First-principles data

hexagonal close-packed magnesium metal, external pressure of 2 GPa | GGA-PBE (remark: doubtful) | mean Fermi speed 9.128 10⁵ m/s
tetragonal MoCSi (I4mm, tetragonal), biaxial ε∥ = +3%, (001) plane | LDA | mean density of states in a window of roughly ±0.2 eV centred on EF 0.727 states/eV per atom | mean Fermi speed 4.143 10⁵ m/s
monoclinic YNbPtZn (Pm, monoclinic), +1% (001) biaxial strain, out-of-plane dimension fixed | CHGNet 0.3.0 (machine-learned potential) (remark: doubtful: it relaxed to a cell whose proportions differ from the given one's by over 8%) | strain energy per atom 3.669 meV per atom | direction-averaged in-plane stress σip (positive for tension) 2.737 GPa
14H-silicon carbide, +1.6% (0001) biaxial strain, out-of-plane dimension fixed | r2SCAN+D3(BJ) | calculated direct gap Eg,dir 3.325 eV [experiment: unstrained SiC (3C, F-43m): smallest direct gap 6.0 eV (298 K)]
Zr7C3N4 (C2/m), +1.6% biaxial strain in the (001) plane, other dimensions held | MACE-MPA-0 (machine-learned potential) | strain energy per atom 12.05 meV per atom | direction-averaged in-plane stress σip (positive for tension) 9.177 GPa
BaCo2CN (Fmmm), -3% biaxial strain in the (001) plane | GGA-PBEsol | unit cell dimension a 8.288 angstrom | lattice constant b 8.337 angstrom | unit cell dimension c 9.225 angstrom | mass per unit volume 5.861 g cm⁻³ | mean nearest-neighbour distance 1.994 angstrom | d_min(Ba–first shell) 3.185 angstrom
cubic Ir3Si (Pm-3m, cubic) | SevenNet-l3i5 (machine-learned potential) | polycrystalline longitudinal sound velocity 5.113 km s⁻¹ | polycrystalline transverse sound velocity 2.267 km s⁻¹ | θD^el 315.9 K
trigonal Ga2AlAs3 (P3m1, trigonal), +2.4% (0001) biaxial strain, out-of-plane dimension fixed | PET-MAD-S 1.6 (machine-learned potential) | strain energy per atom 13.20 meV per atom | direction-averaged in-plane stress σip (positive for tension) 3.644 GPa
InB4N4P (R3m) | GGA-PBE | mass per unit volume 4.602 g cm⁻³ | mean nearest-neighbour distance 1.674 angstrom | unit cell dimension a 2.713 angstrom | unit cell dimension c 41.60 angstrom | mean distance d_avg of the 4 nearest atoms from the In site 2.619 angstrom
MoSTe (R3m) | PBE+D3(BJ) (remark: without LO-TO splitting) | maximum zone-center phonon frequency (no LO-TO splitting) 411 cm⁻¹
cubic Cu2AgIn (F-43m, cubic), with the lattice vectors of Li2AgIn | PET-OMat-S (machine-learned potential) | lowest optical-branch frequency at the BZ center (negative for an imaginary mode) 54.50 cm⁻¹
wurtzite zinc telluride | GGA-PBEsol | second-order elastic constant C33 98.79 GPa | second-order elastic constant C44 19.51 GPa